DFT results

Task: estimate the DD-RSH-CAM + a hydrogenic model with r2SCAN's band mass result for Sn on Ga's site in zinc-blende GaAs (F-43m) (remark: spin-orbit coupling matters here, and is left out; this method missed its lab check).
Answer: transition level ε(+/0) measured from the VBM 1.57 eV and transition level ε(+/0) measured down from the CBM 0.00 eV
Experimentally, GaAs (F-43m) has a defect level below the conduction band of 0.006 eV (for Sn, simple donor) and a defect level below the conduction band of 0.006 eV (for Sn, shallow donor).

Q: What does r2SCAN+rVV10 with HSE06 band edges give for Niᵢ in GeAsSe (Pnna, No. 52) (remark: a lower state may be missing; less sure for a partly filled d or f shell; a charge may not be stable)?
A: The transition level ε(2+/+) measured from the VBM is 0.22 eV and the transition level ε(2+/+) measured down from the CBM is 2.05 eV.

Task: estimate the G0W0@r2SCAN + r2SCAN+rVV10 relaxation energies result for Siᵢ in 2H-tungsten diselenide (remark: a lower state may be missing; a charge may not be stable; not converged with the cell's size; not checked against measurements).
Answer: transition level ε(0/−) measured from the VBM 0.85 eV and transition level ε(−/2−) measured from the VBM 0.97 eV

Q: What does DD-RSH-CAM give for interstitial Cu in tetragonal BaTiO3 (P4mm) (remark: the perfect host is probably unstable at 0 K; a lower state may be missing; less sure for a partly filled d or f shell; this method missed its lab check)?
A: The transition level ε(3+/2+) measured from the VBM is 0.71 eV, the transition level ε(3+/2+) measured down from the CBM is 3.65 eV, the transition level ε(2+/+) measured from the VBM is 3.79 eV and the transition level ε(2+/+) measured down from the CBM is 0.56 eV.

Q: What does hybrid DFT (HSE06) give for Bi on S's site in free-standing monolayer 1T-SnS2 (remark: such values missed their lab check)?
A: The transition level ε(+/0) measured from the VBM is 1.66 eV, the transition level ε(+/0) measured down from the CBM is 0.86 eV, the ε(+1/0) − E_vac is -5.78 eV, the transition level ε(0/−) measured from the VBM is 1.68 eV, the transition level ε(0/−) measured down from the CBM is 0.84 eV and the ε(0/-1) − E_vac is -5.76 eV.

Task: estimate the hybrid DFT (HSE06) result for Pdᵢ in 4H-silicon carbide (P6₃mc, No. 186) (remark: a lower state may be missing; less sure for a partly filled d or f shell; a charge may not be stable; the host's gap may be too narrow; this method missed its lab check).
Answer: transition level ε(2+/+) measured from the VBM 0.19 eV and transition level ε(2+/+) measured down from the CBM 2.95 eV

Task: estimate the hybrid DFT (HSE06) result for B_S in hawleyite (cadmium sulfide).
Answer: transition level ε(3+/+) measured from the VBM 1.45 eV, transition level ε(3+/+) measured down from the CBM 0.66 eV, transition level ε(+/−) measured from the VBM 1.86 eV and transition level ε(+/−) measured down from the CBM 0.25 eV

Task: estimate the rev-vdW-DF2 result for intralayer interstitial Si in free-standing monolayer WS₂ (2H phase) (remark: the same atoms are lower as another defect; such values missed their lab check).
Answer: transition level ε(+/0) measured from the VBM 0.33 eV, transition level ε(+/0) measured down from the CBM 1.54 eV, ε(+1/0) − E_vac -5.60 eV, transition level ε(0/−) measured from the VBM 1.77 eV, transition level ε(0/−) measured down from the CBM 0.09 eV and ε(0/-1) − E_vac -4.16 eV

Task: estimate the DD-RSH-CAM result for Ge on La's site in cubic La2O3 (Ia-3) (on the 8a site with 6 O neighbours at a mean 2.45 Å) (remark: r2SCAN misplaces the host's 4f levels; the host's gap may be too wide; this method missed its lab check).
Answer: transition level ε(+/−) measured from the VBM 4.12 eV and transition level ε(+/−) measured down from the CBM 2.09 eV

Q: What does hybrid DFT (HSE06) give for Bi_Ga in GaAl₇N₈ (Cm, No. 8) (alloy with an ordered atomic arrangement) (remark: spin-orbit coupling matters here, and is left out; the host's gap may be too narrow)?
A: The transition level ε(2+/+) measured from the VBM is 1.94 eV, the transition level ε(2+/+) measured down from the CBM is 3.29 eV, the transition level ε(+/0) measured from the VBM is 2.62 eV and the transition level ε(+/0) measured down from the CBM is 2.60 eV.

Q: What does DD-RSH-CAM give for Ta_Mo in molybdenite (molybdenum disulfide) (P6₃/mmc, No. 194) (remark: spin-orbit coupling matters here, and is left out; may be too deep; less sure for a partly filled d or f shell; this method missed its lab check)?
A: The transition level ε(0/−) measured from the VBM is 0.16 eV and the transition level ε(0/−) measured down from the CBM is 1.30 eV.

Q: What does hybrid DFT (HSE06) give for S_O in cubic strontium titanate (remark: the host's gap is unsure)?
A: The transition level ε(4+/0) measured from the VBM is 1.63 eV and the transition level ε(4+/0) measured down from the CBM is 1.70 eV.

Q: What does r2SCAN+rVV10 + spin-orbit coupling give for Au adatom on a freestanding 2H-WTe₂ monolayer (remark: such values missed their lab check)?
A: The transition level ε(+/0) measured from the VBM is -0.21 eV, the transition level ε(+/0) measured down from the CBM is 1.06 eV, the ε(+1/0) − E_vac is -4.79 eV, the transition level ε(0/−) measured from the VBM is 0.73 eV, the transition level ε(0/−) measured down from the CBM is 0.13 eV and the ε(0/-1) − E_vac is -3.86 eV.

Q: What does HSE06 + a hydrogenic model with r2SCAN's band mass give for Auᵢ in tetragonal tin monoxide (remark: an unsure finite-size correction; a lower state may be missing; spin-orbit coupling matters here, and is left out; less sure for a partly filled d or f shell; this method missed its lab check)?
A: The transition level ε(+/0) measured from the VBM is 0.33 eV and the transition level ε(+/0) measured down from the CBM is 0.01 eV.

Q: What does r2SCAN+rVV10 give for O on Se's site in free-standing monolayer SnSe (puckered) (remark: the carrier is lower when delocalised; an unsure charge correction; such values missed their lab check)?
A: The transition level ε(2+/0) measured from the VBM is -0.39 eV, the transition level ε(2+/0) measured down from the CBM is 1.77 eV and the ε(+2/0) − E_vac is -5.04 eV.

Q: What does dielectric-dependent range-separated hybrid r2SCAN give for Pd adatom on a freestanding 2H-MoSe₂ monolayer (remark: a charge is only barely stable; such values missed their lab check)?
A: The transition level ε(+/0) measured from the VBM is 0.02 eV, the transition level ε(+/0) measured down from the CBM is 2.42 eV and the ε(+1/0) − E_vac is -5.97 eV.

Q: What does G0W0@r2SCAN + r2SCAN relaxation energies give for Pb_Si in beta-silicon nitride (remark: spin-orbit coupling matters here, and is left out; the host's gap may be too narrow; not converged with the cell's size; not checked against measurements)?
A: The transition level ε(0/2−) measured from the VBM is 3.37 eV.

Q: What does G0W0@r2SCAN + r2SCAN relaxation energies give for La_B in boron nitride (BN) (F4̄3m, No. 216) (remark: not converged with the cell's size; less sure for a partly filled d or f shell; the host's gap may be too narrow; not checked against measurements)?
A: The transition level ε(+/0) measured from the VBM is 1.34 eV.

Q: What does r2SCAN with HSE06 band edges give for Moᵢ in anatase titanium dioxide (remark: a lower state may be missing; less sure for a partly filled d or f shell; an unsure finite-size correction; the host's gap is unsure)?
A: The transition level ε(6+/5+) measured from the VBM is 1.95 eV, the transition level ε(6+/5+) measured down from the CBM is 1.68 eV, the transition level ε(5+/4+) measured from the VBM is 2.43 eV, the transition level ε(5+/4+) measured down from the CBM is 1.20 eV, the transition level ε(4+/3+) measured from the VBM is 2.73 eV and the transition level ε(4+/3+) measured down from the CBM is 0.91 eV.

Task: estimate the G0W0@r2SCAN + r2SCAN+rVV10 relaxation energies result for Pᵢ in gallium antimonide (GaSb) (remark: an unsure finite-size correction; not converged with the cell's size; a lower state may be missing; spin-orbit coupling matters here, and is left out; a charge may not be stable; not checked against measurements).
Answer: transition level ε(+/0) measured from the VBM 0.49 eV and transition level ε(0/−) measured from the VBM 0.50 eV

Q: What does G0W0@r2SCAN + r2SCAN relaxation energies give for Ti_Y in yttrium aluminum garnet (YAG) (remark: less sure for a partly filled d or f shell; the host's gap may be too narrow; not converged with the cell's size; not checked against measurements)?
A: The transition level ε(+/0) measured from the VBM is 3.46 eV.

Q: What does DD-RSH-CAM give for Zn_Ge in GeSi₃ (P4̄m2, No. 115) (alloy with an ordered atomic arrangement) (remark: may be too deep; a charge may not be stable; this method missed its lab check)?
A: The transition level ε(−/2−) measured from the VBM is 0.65 eV and the transition level ε(−/2−) measured down from the CBM is 0.25 eV.

Task: estimate the DD-RSH-CAM result for Znᵢ in ScAl₇N₈ (Cm, No. 8) (alloy with an ordered atomic arrangement) (remark: a charge may not be stable; a lower state may be missing; not converged with the cell's size; this method missed its lab check).
Answer: transition level ε(−/2−) measured from the VBM 5.81 eV and transition level ε(−/2−) measured down from the CBM 0.20 eV

Task: estimate the DFT (r2SCAN) result for the Clᵢ–V_Si complex in silicon (Si) (minimum-energy configuration at every charge state) (remark: the spin is unsure; one charge would lose its carrier to a band).
Answer: transition level ε(2+/+) measured from the VBM -0.08 eV, pressure coefficient of the energy separation from the VBM up to the (+2/+1) level -4 meV/GPa and rate of change with pressure of E_C − E_T for the (+2/+1) level -13 meV/GPa